When a Ga atom (bonded to 6 O at 1.88 to 2.10 Å) in amorphous In-Ga oxide (In:Ga = 1:5) (defect-free, quenched sample 4) is calculated with r2SCAN with semicore states (remark: such values missed their lab check; a learned potential made the glass), the quadrupole coupling C_Q of ⁷¹Ga is 11.4 MHz.
We ran LAK on r2SCAN geometries on a Ga atom (bonded to 4 O; 2.71 Å from the defect) at an O vacancy holding one H (charge +1; as H on metal; the missing O was bonded to 3 Ga; nearest metals Ga at 1.6 Å, Ga at 2.2 Å, Ga at 2.7 Å, Zn at 3.2 Å and Ga at 3.5 Å) in amorphous Ga-Zn oxide (Ga:Zn = 2:1) (remark: such values missed their lab check; a learned potential made the glass) and found that its quadrupole coupling C_Q of ⁷¹Ga is 41.7 MHz.
We ran DFT (r2SCAN) on a Ga atom (bonded to 4 O; 3.31 Å from the defect) at an O vacancy holding one H (charge -1; as H on metal; the missing O was bonded to 2 Ga and 1 Zn; nearest metals Ga at 1.2 Å, Ga at 1.7 Å, Zn at 2.7 Å, Ga at 3.5 Å and Zn at 3.6 Å) in amorphous gallium zinc oxide with an atomic Ga:Zn ratio of 1:1 (remark: such values missed their lab check; a learned potential made the glass; metals trap two of the electrons; the sign means little, as η is near 1) and found that its quadrupole coupling C_Q of ⁷¹Ga is -14.0 MHz and its field-gradient asymmetry η is 0.95.
We ran HSE06 on r2SCAN geometries on a Ga atom (bonded to 4 O; 3.44 Å from the defect) at an O vacancy with one H 2.0 Å away (charge -1; as H on metal; the missing O was bonded to 1 In and 2 Ga; the metals nearest to the vacant site are Ga at 1.5 Å, In at 1.6 Å, Ga at 2.3 Å, Ga at 3.3 Å and Zn at 3.6 Å) in amorphous In-Ga-Zn oxide (In:Ga:Zn = 1:4:1) (remark: such values missed their lab check; a learned potential made the glass; metals trap two of the electrons, and in HSE06 such forms are almost never as stable as charge +1; the sign means little, as η is near 1) and found that its quadrupole coupling C_Q of ⁷¹Ga is 4.5 MHz.
When a Ga atom (bonded to 5 O at 1.87 to 1.98 Å) in amorphous gallium zinc oxide with an atomic Ga:Zn ratio of 5:1 (defect-free, quenched sample 7) is calculated with LAK on r2SCAN geometries (remark: such values missed their lab check; a learned potential made the glass), the quadrupole coupling C_Q of ⁷¹Ga is 13.9 MHz.
We ran LAK on r2SCAN geometries on a Ga atom (bonded to 4 O; 3.77 Å from the defect) at an O vacancy holding one H (charge +1; as H on metal; the missing O was bonded to 1 In, 1 Ga and 1 Zn; nearest metals Ga at 1.8 Å, Zn at 1.9 Å, In at 2.3 Å, Ga at 3.2 Å and Ga at 3.5 Å) in amorphous In-Ga-Zn-O (In:Ga:Zn = 3:2:1) (remark: such values missed their lab check; a learned potential made the glass) and found that its quadrupole coupling C_Q of ⁷¹Ga is -18.3 MHz.
We ran LAK on r2SCAN geometries on a Ga atom (bonded to 4 O at 1.82 to 1.89 Å) in amorphous indium gallium oxide with an atomic In:Ga ratio of 2:1 (defect-free, quenched sample 7) (remark: such values missed their lab check; a learned potential made the glass) and found that its quadrupole coupling C_Q of ⁷¹Ga is 14.3 MHz.
We ran LAK on r2SCAN geometries on a Ga atom (bonded to 4 O at 1.83 to 1.91 Å) (the lower in coupling of 2 such) in amorphous In-Ga-Zn oxide (In:Ga:Zn = 2:3:1) (defect-free, quenched sample 5) (remark: such values missed their lab check; a learned potential made the glass) and found that its quadrupole coupling C_Q of ⁷¹Ga is -16.7 MHz.
We ran r2SCAN with semicore states on a Ga atom (bonded to 5 O at 1.87 to 2.14 Å) in amorphous indium gallium oxide with an atomic In:Ga ratio of 1:2 (defect-free, quenched sample 7) (remark: such values missed their lab check; a learned potential made the glass) and found that its quadrupole coupling C_Q of ⁷¹Ga is 18.6 MHz.
We ran DFT (r2SCAN) on a Ga atom (bonded to 4 O; 2.36 Å from the defect) at an O vacancy holding one H (charge +1; as H on metal; the missing O was bonded to 2 Ga and 1 Zn; nearest metals Zn at 1.9 Å, Ga at 2.0 Å, Ga at 2.4 Å, Zn at 3.2 Å and Ga at 3.3 Å) in amorphous gallium zinc oxide with an atomic Ga:Zn ratio of 1:2 (remark: such values missed their lab check; a learned potential made the glass) and found that its quadrupole coupling C_Q of ⁷¹Ga is 24.2 MHz and its field-gradient asymmetry η is 0.49.